DFT results

Within r²SCAN, Ca2Pd3PtSi4 (P-4m2, tetragonal) is found to have a real part of the dielectric function at 633 nm of -12 and a dielectric loss factor ε″ at 633 nm wavelength of 12.